Calculated properties

Q: What does HSE06+D3(BJ)//r2SCAN+rVV10 give for a supported Sb cluster (6 atoms) on clean TiO2(110) in the rutile structure (lowest form found, unreacted with the surface) (remark: the same calculation in r2SCAN+rVV10 missed its lab check; the program warned about an electronic state; depends on the slab's thickness)?
A: The average adatom–adatom binding energy per atom of the cluster, isolated-adatom reference (positive = attractive) is 1.88 eV.

Q: What does r2SCAN+rVV10 give for Sn_3 on H-terminated Si(100)-(2×1), one H per dimer atom (lowest form found, unreacted with the surface) (remark: this method missed its lab check; the intact adatom is only metastable; rests on an intact structure that is metastable against reacting with the surface; the heaped form may be barely stable, or a saddle)?
A: The average adatom–adatom binding energy per atom of the cluster, isolated-adatom reference (positive = attractive) is 1.10 eV and the adatom detachment energy (one atom, final state an isolated adatom) is 1.51 eV.